Calculated properties

Within ωB97M-V//ωB97X-D3(BJ), gaseous VO(OEt)2 (name: diethoxooxovanadium) (remark: not checked against measurements) is found to have an ionization energy (adiabatic) of 8.11 eV.
Within CCSD(T)//ωB97X-D3(BJ), gaseous ZnEt(iPr) (name: ethyl(isopropyl)zinc) (remark: not checked against measurements) is found to have an ionization energy (adiabatic) of 7.93 eV.